Computed values

- 4H-carborundum, defect pair of a scandium substitutional on silicon and a chlorine substitutional on carbon, 4H polytype, charge -1, spin 1/2, on the hexagonal site of C and the quasi-cubic site of Si, about C1 symmetry, nucleus: C with 4 Si at 1.84 to 1.90 Å, 1.84 Å from the atom with the most spin: hybrid DFT (HSE06) A_iso(¹³C) 31.3 MHz, dipolar ¹³C hyperfine coupling constant T (A∥ = a_iso + 2T) 1.92 MHz, site spin magnetisation (Voronoi-cell integration) 0.029 electrons, atomic s spin population ρ_s (PAW sphere) 0.004 electrons, net p-electron spin within the atom's projector augmented-wave sphere 0.005 electrons
- cubic diamond (carbon), nickel at a substitutional site, charge 0, spin 1, about C3v symmetry, nucleus: C with 4 C at 1.54 to 1.56 Å, 2.94 Å from the atom with the most spin, mean of 3 alike: r2SCAN on HSE06 geometries (remark: in a test radical the isotropic part was over 25% off the all-electron value) A_iso(¹³C) 5.01 MHz, dipolar ¹³C hyperfine coupling constant T (A∥ = a_iso + 2T) -0.50 MHz